First-principles data

According to TASK, a stack of monoclinic ZrO2(001) on amorphous SiO2 (interface 2) (remark: one small model of the interface; the same calculation in HSE06 missed its lab check) has a valence band offset (VBM of monoclinic ZrO2 less that of amorphous SiO2) of 0.54 eV and a conduction band offset (CBM of amorphous SiO2 less that of monoclinic ZrO2) of 3.04 eV.
According to optB86b-vdW, monolayer BN on a polar monolayer of α-In2Se3-type In2Te3 (√3×√3 on 1×1 cells, rotated by 30°, the polar layer strained to fit, the polar layer's dipole towards BN, which lies on its fourfold side) (remark: not checked against measurements) has an Ev(BN) − Ev(polar layer) of -1.461 eV, a valence band maximum of BN relative to the vacuum level below the polar layer of -7.075 eV, a conduction band offset of BN relative to the polar layer of 2.566 eV and a conduction-band minimum (CBM) energy of BN, with the vacuum level below the polar layer set to zero of -2.409 eV.